Calculated properties

Compound & Space group & Case & Functional & Remark & Result \\
\hline
Cu1 Ga1 Lu1 & P6$_{3}$/mmc & - & HSE06 & without LO-TO splitting & highest-frequency Γ mode without LO–TO splitting 213 cm-1 \\
Ca1 Pd5 Si1 & P4/mmm & - & HSE12s & - & calculated E$_{gap}$ 0.00 eV \\
TaMoCN & Pmm2 & - & PBEsol & doubtful & bulk resistivity × MFP, directional mean 45.96 10⁻¹⁶ Ω m² \\
N1 Rh1 Ti2 & R$\bar{3}$m & - & BEEF-vdW & - & ΔH$_{f}$ -1.14 eV/atom \\
Ga1 Ir3 V2 & P4/mmm & - & optB88-vdW & doubtful: it includes the strain energy of another functional's geometry & ΔH$_{f}$ -0.45 eV/atom \\
NaAcSbH & P-6m2 & +1% uniaxial strain along [0001] & HSE06 & - & average Poisson strain -0.129 % \\
ordered Hg$_{0.2}$Zn$_{0.8}$Te$_{0.8}$S$_{0.2}$ & I$\bar{4}$ & - & LDA & - & ΔH$_{f}$ -0.44 eV/atom \\
O3 V5 Zr1 & P31m & in the unit cell of ZrAg$_{5}$O$_{3}$ & r2SCAN & - & electronic DOS in a window of about ±0.2 eV centered on the Fermi energy 0.487 states/eV per atom; spin polarization ratio near the Fermi energy 22.50 %; largest on-site spin moment 2.029 Bohr magnetons \\
Al2 Bi3 Ga1 H3 Rb3 & R3 & - & r2SCAN+D3(BJ) & - & orientationally averaged effective hole mass (harmonic average) 0.099 m0 \\
O6 Pb1 Ru1 Sc2 & R3 & (0001) biaxial strain, ε = -1% & HSE06 & doubtful & calculated E$_{gap}$ 1.42 eV \\
Ag1 C1 Nb2 & R$\bar{3}$m & - & GAM & - & ΔH$_{f}$ 0.04 eV/atom \\
Ca2 O6 Ru1 Sc1 & Fm$\bar{3}$m & - & LDA & not the ground state & magnetic moment per atom 0.11 μB/atom \\
In3AlSe6 & R3 & +1.5% biaxial strain in the (0001) plane & SevenNet-0 (machine-learned potential) & without LO-TO splitting & highest-frequency Γ mode without LO–TO splitting 230 cm-1 \\
Be1 Mg1 O2 & Cm & - & PBEsol & - & total (electronic + ionic) dielectric constant 9.3 \\
C1 Si5 Y8 & I$\bar{4}$ & (001) biaxial strain, ε = -1.2% & PBEsol & - & cell volume per atom 21.9 Å^3/atom \\
Ba2 Pb1 Se6 Si1 & C2 & - & HSEsol & - & electron effective mass 0.27 m0 \\